Calculated properties

| Crystal | System | Method | Result |
|---|---|---|---|
| Be-substituted wurtzite ZnO (8.33% cation-site substitution) | (0001) film at +3% biaxial strain, one quasi-random Zn44Be4O48 cell | r2SCAN+rVV10 | mean atomic charge of Zn from Bader analysis 1.29 e; mean atomic charge of Be from Bader analysis 1.77 e; mean atomic charge of O from Bader analysis -1.33 e |
| Mg-doped zinc-blende ZnS (16.7% of cations replaced) | stress-free, one quasi-random Zn40Mg8S48 cell | r2SCAN+rVV10 | mean atomic charge of Zn from Bader analysis 0.97 e; mean atomic charge of Mg from Bader analysis 1.67 e; mean atomic charge of S from Bader analysis -1.08 e |